compound  system  method  remark  result
*CH₃CCHC(CH₂)O → *CH₂C(O)CHC + *CH₃ on the Al-terminated (101̄1) facet of Ni₂Al₃  -  r2SCAN+rVV10//rev-vdW-DF2  not checked against measurements  reaction energy (each species adsorbed separately) -0.98 eV
HCHO* dissociation to CH₂* + O* on CO/Rh(111) with 9.9 CO species/nm²  slab cell with a surface area of 1.01 nm²  RPBE//rev-vdW-DF2  not checked against measurements  reaction energy (each species adsorbed separately) 0.55 eV
step MoOCl₄* + H* → MoOCl₃* + HCl* on tetragonal MoSi₂(110) terminated by Mo/Si  -  RPBE//rev-vdW-DF2  this method puts whole depositions too far uphill  reaction energy (each species adsorbed separately) 0.39 eV
CH₃CH(CH₃)CH₃* → CH₃CH(CH₂)CH₃* + H* on Al/Cu-terminated η2-CuAl(001) (axes b < c < a)  -  r2SCAN+rVV10//rev-vdW-DF2  not checked against measurements  reaction energy (each species adsorbed separately) 0.06 eV
adsorbed SiH₃CH₃ → adsorbed SiH₂CH₃ + adsorbed H on Ni/Si-terminated NiSi(111) bearing 1.9 acac ligands per nm²  1.54 nm² cell, acac: acetylacetonate  optB88-vdW//rev-vdW-DF2  not checked against measurements  reaction energy (each species adsorbed separately) -0.87 eV
the reaction CCC* → C2* + C* on Al/Cu-terminated θ-CuAl2(101)  -  optB88-vdW//rev-vdW-DF2  not checked against measurements; the surface itself rearranges  reaction energy (each species adsorbed separately) 0.51 eV
otherwise H-terminated Ge(110)  reaction F* + H* → HF(g) (recombinative desorption) at two top atoms that face each other across a trough (Ge-F and Sn-H), in-plane supercell area 1.36 nm²  HSE06-D3(BJ)//r2SCAN+rVV10  not checked against measurements  reaction energy (to the separated products) 1.69 eV; reaction energy (to the adsorbed products, before desorption) 1.15 eV; desorption energy of the gaseous product 0.54 eV
HCOOH* dissociation to COOH* + H* on N(CH₃)₂/Mo(321) with 3.6 N(CH₃)₂ species/nm²  slab cell with a surface area of 1.11 nm²  optB88-vdW//rev-vdW-DF2  not checked against measurements  reaction energy (each species adsorbed separately) -0.79 eV
the reaction CH3OH* → CH3* + OH* on Ru(0001) precovered with 1.3 hfac per nm²  1.59 nm² cell, hfac: hexafluoroacetylacetonate  optB88-vdW//rev-vdW-DF2  not checked against measurements  reaction energy (each species adsorbed separately) -0.63 eV
a-Si:H with 10 at.% H (H₁₂Si₁₀₈ model)  reaction Si-Si + HCl → Si-Cl + H-Si of one molecule with one Si-Si bond, one scissile bond of 2.33 Å, chosen for a low-energy TS, Si under attack linked to 4 Si, leaving-group Si linked to 4 Si at 89°, 111° and 134° to the scissile bond  r2SCAN+rVV10  this method missed its lab check on reaction energies; a learned potential made the glass; some cells of the glass have a lower form  reaction energy (from the free gas and the empty glass, negative if favourable) -0.22 eV
CF₃C(O)CO* → CC(CF₃)O* + O* on Ir(100)  -  RPBE//rev-vdW-DF2  not checked against measurements  reaction energy (each species adsorbed separately) 0.06 eV
the reaction CH3CCHC* → CH2CCHC* + H* on Si-terminated HfSi(210) (axes b < c < a)  -  RPBE//rev-vdW-DF2  not checked against measurements  reaction energy (each species adsorbed separately) 0.41 eV
otherwise H-covered diamond(001)-2×1  reaction PH2* → PH* + H* (decomposition of an adsorbed fragment; the group's H moves to a surface C atom that is bonded to its site) at the two atoms of one dimer (C-PH2 and bare C), 1.01 nm² cell  RPBE//r2SCAN+rVV10  not checked against measurements  reaction energy -1.00 eV
non-crystalline InGaZnO₄ with 6.9 surface OH per nm²  reaction O-H* + O-WCl4* → (O)2WCl3* + HCl (later ligand exchange; following O-H* + WCl5 → O-WCl4* + HCl; the grafted W is bonded to one O and one OH of the surface), in-plane supercell area 1.16 nm²  rev-vdW-DF2//r2SCAN+rVV10  not checked against measurements; charge probably enters the slab's conduction band, so it's sensitive to the k-mesh and method; may be largely strain; one patch of a glass that a learned potential made; other bonds change too; the initial surface has a lower form; the reference surface relaxed to a lower form; the starting fragment isn't quite the equation's  reaction energy (to the separated products) 0.19 eV
hydroxyl-covered α-Al₂O₃(0001) surface bearing 15.3 bridging OH groups nm⁻²  reaction O-H* + O-SiH(NMe2)2* → (O)2SiH(NMe2)* + HNMe2 (later ligand exchange; following O-H* + SiH(NMe2)3 → O-SiH(NMe2)2* + HNMe2; the grafted Si is bonded to one O of the surface), in-plane supercell area 1.37 nm²  HSE06-D3(BJ)//r2SCAN+rVV10  not checked against measurements  reaction energy (to the separated products, at the best site found) 0.16 eV
β-Si₃N₄(0001) with 6.0 × 10¹⁴ NH₂/cm² and 6.0 × 10¹⁴ NH/cm²  etch step (*N)2HfF2 + HF(g) → (*N)HfF3 + *NH (HF breaking the Hf-N back bond; once the site has reacted with 1 HF; Hf in place of the reacting Si atom; the site also has a dative bond to *NH; the site also has a dative bond to *NH2), A_cell = 1.50 nm²  rev-vdW-DF2//r2SCAN+rVV10  not checked against measurements; other bonds change too  reaction energy (from the separated reactants to the product, at the best site found) -1.38 eV
the reaction Al(C2H5)3Cl* → Al(C2H5)2Cl* + C2H5* on Al-terminated NiAl(100)  -  rev-vdW-DF2  this method puts whole depositions too far uphill  reaction energy (each species adsorbed separately) -0.91 eV
α-AlF3(01-12) at its fivefold site  ligand transfer F* + HBr → Br* + HF, which hands Br to a top Al atom (originally bonded to 5 F), 1.92 nm² cell  HSE06-D3(BJ)//r2SCAN+rVV10  not checked against measurements; the ligand ends on another atom  reaction energy (from the separated reactants to the separated products) 0.24 eV
the reaction CHCHCH* → C2H2* + CH* on Pt(111)  -  RPBE//rev-vdW-DF2  not checked against measurements  reaction energy (each species adsorbed separately) -0.44 eV
the reaction Al(N(CH3)2)2* + ZrBr4* → Al(N(CH3)2)2Br* + ZrBr3* on Al-terminated D023-ZrAl3(110)  -  optB88-vdW//rev-vdW-DF2  this method puts whole depositions too far uphill  reaction energy (each species adsorbed separately) 0.27 eV
amorphous SiO2 of low density  reaction Si-O + HCl → Si-Cl + H-O of one molecule with one Si-O bond, at one 1.62 Å bond picked for a low transition state, with the attacked Si bonded to 4 O, and the leaving O to 2 Si at an angle of 123° to the bond  PBE0-D3(BJ) on r2SCAN+rVV10 geometries  the same calculation in r2SCAN+rVV10 missed its lab check on reaction energies; the glass is a bond-switching model; the attacked bond doesn't fully break  reaction energy (from the free gas and the empty glass, negative if favourable) 0.45 eV
fluorine-passivated Si(100)-2×1 surface with one fluorine atom on each dimer atom  etch step (*Si)SiF3 + Br2(g) → *SiBr + SiBrF3(g) (Br2 breaking the last Si-Si back bond; once the site has reacted with 2 F2), A_cell = 1.18 nm²  rev-vdW-DF2//r2SCAN+rVV10  not checked against measurements; may include the relief of strain in an etched pit  reaction energy (from the separated reactants to the separated products) -2.14 eV
GeS₂ glass  reaction Ge-S + NH3 → Ge-NH2 + H-S of one molecule with one Ge-S bond, representative scissile bond of 2.22 Å, attacked Ge center 4-fold coordinated by S, departing S 2-fold by Ge with a bond angle of 100°  r2SCAN+rVV10  this method missed its lab check on reaction energies; a learned potential made the glass; other bonds change too  reaction energy (from the free gas and the empty glass, negative if favourable) 0.79 eV
bare Cu2O(111)  reaction TiCl4 → TiCl3* + Cl* (dissociative adsorption), 1.24 nm² cell  HSE06-D3(BJ)//r2SCAN+rVV10  not checked against measurements  reaction energy (from the separated reactants to the product, at the best site found) -3.40 eV